DFT results

| Crystal | Method | Remark | Thermochemical threshold energy at 0 K [eV] |
|---|---|---|---|
| the gas-phase dissociative ionization e⁻ + YCp2 → YCp + Cp⁺ + 2 e⁻ | PBE0-D3(BJ)//ωB97X-D3(BJ) | not checked against measurements; a ground state's spin is unsure | 12.52 |